ScIrS₃ (R3̄) by DFT-HSE06 → calculated E_gap 1.6 eV
ZnAlAsS (R3m) by DFT-HSE06 → calculated E_gap 2.3 eV
Li₂(NH₃)Te (P3m1) by G0W0 with spin-orbit coupling → calculated E_gap 4.3 eV
Li₂IrO₃ (C2/m) by DFT-HSE06 → calculated E_gap 1.2 eV
RbCu3Se2 (P-3m1) by DD-r²SCANH with spin-orbit coupling → calculated E_gap 2.7 eV
Mg₂In₂N₃ (P3̄m1) by DFT-r2SCAN → calculated E_gap 0.5 eV
AlHfSbO₆ (P4₂nm) by DFT-r2SCAN → calculated E_gap 3.6 eV
BeSiAs₂ (Pmc2₁) by DFT-HSE06 → calculated E_gap 1.2 eV
CuAuTlP₂ (Cmcm) by DFT-r2SCAN → calculated E_gap 0.0 eV
Ta₅VN₆ (P6̄m2) by DFT-r2SCAN → calculated E_gap 0.0 eV
Cs2(S7O22)(SO3) (P1) by DFT-HSE06 → calculated E_gap 6.3 eV
MoGa₂ (Cmcm) by DFT-HSE06 → calculated E_gap 0.0 eV
Hg7Zn8MnSe8S8 (R3m) by DFT-HSE06 → calculated E_gap 1.4 eV
K3BiO (C2/m) by DFT-HSE06 → calculated E_gap 0.9 eV
RbBa₂Hf₂TaO₉ (Cmcm) by DFT-HSE06 → calculated E_gap 3.4 eV
Na₃Sr₂LuW₄Re₂O₂₄ (I4̄) by DFT-HSE06 → calculated E_gap 4.4 eV
chalcopyrite BeSiN₂ (I4̄2d) by GW (G₀W₀@r²SCAN) → calculated E_gap 5.7 eV
Mn₂SbTe (I4̄2d) by DFT-r2SCAN → calculated E_gap 0.0 eV
UTe₁₅O₄₈ (R3̄) by DD-r²SCANH with spin-orbit coupling → calculated E_gap 3.7 eV
Ba₄Mo₃O₁₂(SeO₃) (P1) by DFT-HSE06 → calculated E_gap 4.5 eV
OsAs₂Se (P2₁/c) by DFT-HSE06 → calculated E_gap 0.4 eV
BaFe₂(P₂O₇)₂ (P1̄) by DFT-HSE06 → calculated E_gap 4.2 eV
BiSe₂ (C2/m) by DFT-HSE06 → calculated E_gap 1.3 eV
Rh₄Ge₃Bi (R3) by r²SCAN+rVV10 → calculated E_gap 0.0 eV
W3TcC4 (P-6m2) by DFT-r2SCAN → calculated E_gap 0.0 eV
KCa₁₅Sb₈ (P4mm) by r²SCAN+rVV10 → calculated E_gap 0.0 eV
Mg2PdTe2 (I-42d) by r²SCAN+rVV10 → calculated E_gap 0.5 eV
LiAgCdGeS₄ (I4̄) by HSE06 with spin-orbit coupling → calculated E_gap 2.7 eV
Cs₂MgGeCl₆ (Amm2) by DFT-HSE06 → calculated E_gap 3.1 eV
MgSi30As34 (C2/m) by DFT-HSE06 → calculated E_gap 0.7 eV
Li4Sb (I4/m) by r²SCAN+rVV10 → calculated E_gap 0.0 eV
RbGdIn₇Ga₃Te₁₂ (C2) by DFT-HSE06 → calculated E_gap 0.6 eV